Calculated properties

1. MoIr2 (P6/mmm, hexagonal), cell parameters taken from MoNi2: TPSS (remark: doubtful) average v_F 6.728 10⁵ m/s
2. CaAgGe (P6_3/mmc, hexagonal): PET-OMat-S (machine-learned potential) G_H 28.39 GPa, VRH-averaged elastic modulus E 71.38 GPa, second-order elastic constant C11 122.0 GPa, second-order elastic constant C12 34.48 GPa, second-order elastic constant C13 35.45 GPa, second-order elastic constant C33 44.04 GPa
3. Cu2HgGeSe2Te2 (C2): r²SCAN formation energy from the elements -0.2 eV per atom
4. HgFeRh4Al2 (P4/mmm): optB88-vdW (remark: doubtful: it includes the strain energy of another functional's geometry) formation energy from the elements -0.4 eV per atom
5. Ba2TiSnO6 (P4/mmm, tetragonal): HSE calculated band gap E_g 4.1 eV
6. VPtS4 (Cm, monoclinic), ↑↑ spin arrangement: LDA (VWN) maximum site-projected spin moment 0.740 μ_B
7. Cd4SnSe5 (R-3m, rhombohedral): r²SCAN density 6.714 g cm⁻³, mean NN distance 2.860 Å, unit-cell parameter a 4.071 Å, cell length c 49.78 Å, average Cd-site bond length (6 nearest neighbors) 2.857 Å
8. Ti2RuNiBi2 (I-42d, tetragonal): BLYP calculated band gap E_g 0.4 eV
9. Nb3Au2 (I4/mmm, tetragonal): r²SCAN second-order elastic constant C33 285.7 GPa, second-order elastic constant C44 53.32 GPa, Poisson's ratio (Hill) 0.354, longitudinal acoustic velocity (polycrystalline average) 4.597 km/s, transverse sound velocity v_t of the polycrystalline aggregate 2.188 km/s, Debye temperature Θ_D from the average sound velocity 281.2 K
10. Li5HF4 (C2/m, monoclinic): r²SCAN (remark: doubtful) direction-averaged hole mass m_h (harmonic mean) 2.554 m_e
11. Cu5Hg2Al (I4/mmm, tetragonal): HSE electronic density of states near the Fermi level (within about 0.2 eV) 0.230 states/eV per atom
12. RhCo5 (C2/m, monoclinic): SevenNet-l3i5 (machine-learned potential) formation energy from the elements 0.0 eV per atom